| crystal | case | functional | remark | thermochemical threshold at 0 K [eV] |
|---|---|---|---|---|
| GeCl$_2$(NC$_4$H$_8$)⁺ + Cl + 2e⁻ channel in electron ionization of gaseous GeCl$_3$(NC$_4$H$_8$) | ligand: pyrrolidino | ωB97M-V//ωB97X-D3(BJ) | not checked against measurements | 11.01 |
| polar dissociation of an isolated CHBr molecule to CH⁺ and Br⁻ by electron impact | - | PBE0-D3(BJ)//ωB97X-D3(BJ) | not checked against measurements; a ground state's spin is unsure | 11.17 |
| the gas-phase dissociative electron attachment e⁻ + Cu(OH) → Cu + OH⁻ | - | PBE0-D3(BJ)//ωB97X-D3(BJ) | not checked against measurements | 1.34 |
| CO⁺ + FeF(CO)$_3$ + 2e⁻ fragmentation channel of gas-phase FeF(CO)$_4$ under electron impact | - | B2GP-PLYP-D3(BJ)//ωB97X-D3(BJ) | not checked against measurements; a ground state's spin is unsure; spin-contaminated | 15.54 |
| the gas-phase dissociative ionization e⁻ + AlCl3(NCMe) → AlCl2(NCMe) + Cl⁺ + 2 e⁻ | NCMe: acetonitrile | PBE0-D3(BJ)//ωB97X-D3(BJ) | not checked against measurements | 18.15 |
| reaction CrOF$_3$(g) + e⁻ → CrF$_3$⁻(g) + O(g) | - | r2SCAN-D4//ωB97X-D3(BJ) | not checked against measurements | 2.60 |
| the gas-phase ion-pair formation e⁻ + MnOF → MnF⁺ + O⁻ + e⁻ | - | B2GP-PLYP-D3(BJ)//ωB97X-D3(BJ) | not checked against measurements | 10.40 |
| gas-phase ion-pair formation e⁻ + GeEtCl3 → GeCl3⁻ + C2H5⁺ + e⁻ | - | ωB97M-V//ωB97X-D3(BJ) | not checked against measurements | 7.36 |
| dissociative electron ionisation of isolated Si$_3$Cl$_8$ to SiCl$_3$SiClSiCl$_3$⁺ + Cl + 2e⁻ (cation rearranged) | parent molecule: octachlorotrisilane | PBE0-D3(BJ)//ωB97X-D3(BJ) | not checked against measurements | 11.91 |
| gas-phase dissociative ionization e⁻ + CH2CHO → CH2=C=O + H⁺ + 2 e⁻ | parent molecule: vinoxy radical | r2SCAN-D4//ωB97X-D3(BJ) | not checked against measurements | 15.19 |
| gas-phase dissociative ionization e⁻ + SnH2(OMe) → SnH2⁺ (as loosely held pieces) + OCH3 + 2 e⁻ | - | PBE0-D3(BJ)//ωB97X-D3(BJ) | not checked against measurements | 9.84 |
| gas-phase dissociative electron attachment e⁻ + AlEtCl2 → AlCl2 + C2H5⁻ | - | CCSD(T)//ωB97X-D3(BJ) | not checked against measurements | 3.58 |
| gas-phase dissociative ionization e⁻ + AlBr3(OMe2) → AlBr3 + Me2O⁺ + 2 e⁻ | - | PBE0-D3(BJ)//ωB97X-D3(BJ) | not checked against measurements | 10.89 |
| dissociative electron attachment to gas-phase Sc(SiH$_3$)$_3$ forming SiH$_3$⁻ and Sc(SiH$_3$)$_2$ | - | B2GP-PLYP-D3(BJ)//ωB97X-D3(BJ) | not checked against measurements | 1.06 |
| the gas-phase dissociative ionization e⁻ + SiF → Si⁺ + F + 2 e⁻ | - | ωB97M-V//ωB97X-D3(BJ) | not checked against measurements | 14.03 |
| gas-phase dissociative electron attachment e⁻ + ZrMeCl → ZrMe + Cl⁻ | - | ωB97M-V//ωB97X-D3(BJ) | not checked against measurements; a ground state's spin is unsure | 1.57 |
| the gas-phase dissociative ionization e⁻ + GaMe(OSiMe3) → GaMe⁺ + OSiMe3 + 2 e⁻ | - | PBE0-D3(BJ)//ωB97X-D3(BJ) | not checked against measurements | 10.76 |
| dissociative electron attachment to gas-phase Ru(PF$_3$)$_2$ forming PF$_3$⁻ and Ru(PF$_3$) | - | B2GP-PLYP-D3(BJ)//ωB97X-D3(BJ) | not checked against measurements; a ground state's spin is unsure | 2.09 |
| the gas-phase dissociative ionization e⁻ + MoCl(OMe) → MoCl⁺ + OCH3 + 2 e⁻ | - | PBE0-D3(BJ)//ωB97X-D3(BJ) | not checked against measurements | 11.54 |
| gas-phase dissociative ionization e⁻ + YMeCl2 → YMeCl + Cl⁺ + 2 e⁻ | - | CCSD(T)//ωB97X-D3(BJ) | not checked against measurements | 18.26 |
| the gas-phase dissociative electron attachment e⁻ + N2H → NH⁻ + N | parent molecule: diazenyl radical | r2SCAN-D4//ωB97X-D3(BJ) | not checked against measurements; the neutral has a lower form | 5.60 |
| the gas-phase ion-pair formation e⁻ + MoCl3(NEtMe) → MoCl3⁻ + NEtMe⁺ (rearranged) + e⁻ | - | PBE0-D3(BJ)//ωB97X-D3(BJ) | not checked against measurements | 5.72 |
| dissociative attachment of an electron to an isolated Zr(NH$_2$) molecule yielding NH$_2$⁻ and atomic Zr | - | CCSD(T)//ωB97X-D3(BJ) | not checked against measurements; a ground state's spin is unsure; an atom's spin-orbit lowering may be too small | 3.31 |
| dissociative attachment of an electron to an isolated Sn(O$_2$CH) molecule yielding O$_2$CH⁻ and atomic Sn | - | B2GP-PLYP-D3(BJ)//ωB97X-D3(BJ) | not checked against measurements; an atom's spin-orbit lowering may be too small | 0.66 |